Computed values

| Crystal | Space group | Case | Method | Remark | Result |
|---|---|---|---|---|---|
| alpha-Al2O3 | R-3c | Zn on Al's site next to interstitial H, charge -1, spin 1/2, about C3 symmetry | PBEsol on HSE06 geometries | this charge is never the stable one | net spin on all the Al atoms 0.02 electrons; net spin on all the H atoms 0.57 electrons; net spin on all the O atoms 0.37 electrons; net spin on all the Zn atoms 0.04 electrons |
| wurtzite AlN | P63mc, No. 186 | Ca on the Al site next to Ca on the Al site, net charge -1, electron spin 1/2, roughly Cs local symmetry | HSE | - | net spin on all the Al atoms 0.00 electrons; net spin on all the Ca atoms 0.05 electrons; net spin on all the N atoms 0.95 electrons |